First-principles data

[r²SCAN] orthorhombic Cr2RhB2 (chromium rhodium boride) (space group No. 71): mean imaginary dielectric constant ε₂ due to interband transitions at wavelengths of 800 to 2500 nm = 25